First-principles data

crystal, theory, electron barrier from the lower sheet into the upper [eV]
2D heterostructure In2Se3-oct/PtSe2, r2SCAN+rVV10 with HSE06 band edges, -1.178